{"compound": "ordered Zn0.5Hg0.5Se0.5S0.25Te0.25", "space_group": "No. 6", "method": "GGA-PBEsol", "mean atomic volume [Å3/atom]": 25.9}
{"compound": "MgSrOTe", "space_group": "No. 186", "method": "HISS", "min. optical phonon freq. at Γ (imag. as negative) [cm-1]": 51.36}
{"compound": "TeSe", "space_group": "No. 5", "method": "GGA-PBEsol", "mean atomic volume [Å3/atom]": 27.9}
{"compound": "Al4GaInP6", "space_group": "No. 156", "system": "-1% (0001) biaxial strain", "method": "HSE", "calculated bandgap energy [eV]": 1.69}
{"compound": "Ir2ZnGa", "space_group": "Fm-3m", "method": "rSCAN", "mean atomic volume [Å3/atom]": 13.7}
{"compound": "HgPbSSe", "space_group": "No. 186", "system": "P = 1 GPa", "method": "SCAN+rVV10", "mean atomic volume [Å3/atom]": 27.7}
{"compound": "CoFI", "space_group": "P21/m", "method": "r²SCAN", "remark": "doubtful: it includes the strain energy of another functional's geometry", "formation enthalpy [eV per atom]": -1.24}
{"compound": "Al2Zr2Sc4ON", "space_group": "No. 139", "system": "at the lattice parameters of Sc4Zr2In2ON", "method": "HSE", "calculated bandgap energy [eV]": 0.00}
{"compound": "Al2CuRu", "space_group": "No. 225", "method": "r²SCAN", "remark": "without LO-TO splitting", "top zone-centre optical mode [cm-1]": 328}
{"compound": "VAs4", "space_group": "No. 15", "method": "GGA-PBEsol", "mean atomic volume [Å3/atom]": 18.8}
{"compound": "ZnMgCd4Se5Te", "space_group": "No. 8", "method": "HSE", "mean atomic volume [Å3/atom]": 28.6}
{"compound": "ordered TaTe1.5Se0.5", "space_group": "No. 164", "method": "rVV10", "elastic stiffness coefficient c33 [GPa]": 42.62, "elastic stiffness coefficient c44 [GPa]": 12.78, "highest Gamma-point phonon wavenumber of the calculated cell [cm-1]": 215.6, "energy of mixing ΔE_mix (reference states: TaSe2 and TaTe2, both in space group P-3m1) [meV atom⁻¹]": 6.708, "Poisson's ratio (Hill)": 0.243}
{"compound": "ordered Mg0.2Cd0.8Se", "space_group": "No. 119", "method": "HSE", "calculated bandgap energy [eV]": 1.82}
{"compound": "Zr4Mo", "space_group": "I4/m", "system": "on the lattice of Ti4Mo", "method": "HSEsol", "mean density of states in a window of roughly ±0.2 eV centred on EF [states/eV per atom]": 0.831}
{"compound": "LaClBrI", "space_group": "R3m", "method": "HSE06+D3", "calculated min. direct gap [eV]": 3.962}
{"compound": "Cd3Pt4Cu", "space_group": "I4/mmm", "method": "GGA-PBEsol", "elastic stiffness coefficient c33 [GPa]": 220.9, "elastic stiffness coefficient c44 [GPa]": 77.42, "Poisson's ratio (Hill)": 0.357, "longitudinal sound speed in the polycrystalline material [km s⁻¹]": 4.068, "polycrystalline transverse sound velocity [km s⁻¹]": 1.918, "Debye characteristic temperature from elastic data [K]": 256.1}